We ran OFR2 on iridium replacing titanium (Ir_Ti) in C11b Ti2Pd (on 1 of 18 sublattice sites) (remark: doubtful: it includes the strain energy of another functional's geometry) and found that its substitution energy is -0.23 eV. When monoclinic SrYCuS3 (#11) is calculated with DFT-PBEsol (remark: without LO-TO splitting), the maximum zone-center phonon frequency (no LO-TO splitting) is 307 cm-1. When orthorhombic Nb9TeSe5 (#42) is calculated with rev-vdW-DF2, the ΔE_mix vs. I4/mmm Nb3Te2 and I4/mmm Nb3Se2 is 3.299 meV per atom. We ran DFT-r2SCAN on the orthorhombic CoB(110) surface (#62) (7.8 Å thick) (remark: doubtful: it includes the strain energy of another functional's geometry) and found that its E_surf is 2.93 J/m^2. When the tetragonal Pt4Ag(101) surface (#87) (9.9 Å thick) is calculated with EAM (force field), the E_surf is 2.47 J/m^2. We ran SevenNet-l3i5 (machine-learned potential) on tetragonal BaCa2PSb (#99) and found that its mean atomic volume is 39.5 Å3/atom. When the hexagonal ReO3(10-10) surface (#191) (6.2 Å thick) is calculated with DFT (LDA), the average DOS within approximately ±0.2 eV of the Fermi level is 0.331 states/eV per atom. We ran DFT (LDA) on a (110) thin film of OsAl (ca. 11 Å thick, outermost osmium exchanged for iron) and found that its average DOS within approximately ±0.2 eV of the Fermi level is 0.909 states/eV per atom, its spin polarization near the Fermi level is -30.54 % and its highest spin moment of any atom is 2.132 Bohr magnetons. When a (100) thin film of YbCu2Si2 (ca. 8 Å thick, outermost copper exchanged for platinum) is calculated with DFT-PBEsol (remark: doubtful), the average DOS within approximately ±0.2 eV of the Fermi level is 1.437 states/eV per atom. We ran DFT (LDA) on the (110) surface of Sc5RuAl4 (P4/mmm) (4.7 Å film) and found that its average DOS within approximately ±0.2 eV of the Fermi level is 0.883 states/eV per atom. When Cd2ZnTe3 (C2) is calculated with DFT-PBEsol, the B0 is 44 GPa. When the (010) surface of ZrTiNbN3 (C2/c) (9.3 Å film) is calculated with HSE12s (remark: doubtful: it includes the strain energy of another functional's geometry), the E_surf is 2.59 J/m^2.